Computed values

The band of the antisymmetric N-H stretch of NH2 bonded to Si (4 modes per cell) at the reacting site before the step N-H* + MoO2Cl2 → N-MoO2Cl* + HCl on Si(100)-2×1 saturated with one NH2 and one H per dimer (NH2 groups aligned on one side of the row) (1.2 nm² cell) was studied in GGA-PBEsol (remark: not checked against measurements), where its infrared intensity (per cell, field normal to the surface) equals 3.9 km/mol. Within r2SCAN+rVV10, the band of the O-H stretch of weakly hydrogen-bonded OH bonded to Si (the lower in wavenumber of 2 such; one mode per cell) at the reacting site after the step Hf-O-H* + HfCl4 → Hf-O-HfCl3* + HCl (earlier: HfCl4 binds at O-H and loses Cl as HCl, then H2O replaces the grafted group's Cl with OH, releasing HCl (three times)) on α-cristobalite SiO2(101) surface with 4.9 single silanol groups per nm² (1.6 nm² cell) (remark: not checked against measurements; the product may have lower forms) is found to have an infrared intensity (per cell, field normal to the surface) of 160 km/mol. Within GGA-PBEsol, the band of the N-H stretch of NH bonded to two Si (3 modes per cell) on amorphous Si3N4 with 4.3 F and 4.3 NH per nm² (1.2 nm² cell) (remark: not checked against measurements; one small patch, and a learned potential made the glass; rough, from few k-points) is found to have an infrared intensity (per cell, summed over both in-plane directions) of 82 km/mol. The band of the bend of OH bonded to two Al (the 2nd highest in wavenumber of 3 such; 2 modes per cell) at the reacting site after the step O-H* + SiMe3(NMe2) → O-SiMe3* + HNMe2 on OH-terminated α-Al2O3(0001) with 15.3 bridging OH nm⁻² (1.4 nm² cell) was studied in GGA-PBEsol (remark: not checked against measurements; the product may have lower forms; less sure, as it couples to atoms that were held; rough, from few k-points), where its infrared intensity (per cell, summed over both in-plane directions) equals 530 km/mol. Within GGA-PBEsol, the band of the Si-C stretch of CH bonded to C and Si (mixed with the motion of the slab's own bonds; 2 modes per cell) at the reacting site after the step C2H2(g) → C2H2* (at the two atoms of one dimer (bare Si and bare Si)) on otherwise H-covered 3C-SiC(001)-2×1 (1.5 nm² cell) (remark: not checked against measurements; the product may have lower forms; less sure, as it couples to atoms that were held) is found to have an infrared intensity (per cell, field normal to the surface) of 8.2 km/mol. Within r2SCAN+rVV10, the band of the Mo-O stretch of O bonded to Hf and Mo (the lower in wavenumber of 2 such; one mode per cell) at the reacting site after the step MoO2Cl2 → MoO2Cl* + Cl* on clean monoclinic HfO2(-111) surface (1.3 nm² cell) (remark: not checked against measurements; the product may have lower forms) is found to have an infrared intensity (per cell, field normal to the surface) of 20 km/mol. Within GGA-PBEsol, the band of the bend of NH bonded to three Al (the 3rd highest in wavenumber of 3 such; 2 modes per cell) at the reacting site after the step N-H* + HfCl4 → N-HfCl3* + HCl on AlN(10-10) with NH2 and H coadsorbed one per site on all first-layer Al and N atoms respectively (0.9 nm² cell) (remark: not checked against measurements; the product may have lower forms) is found to have an infrared intensity (per cell, field normal to the surface) of 7.4 km/mol. The band of the bend of CH bonded to three C (the higher in wavenumber of 2 such; 24 modes per cell) on diamond(100)-(2×1), with one H on each dimer atom (1.0 nm² cell) was studied in r2SCAN+rVV10 (remark: not checked against measurements), where its infrared intensity (per cell, field normal to the surface) equals 2.3 km/mol.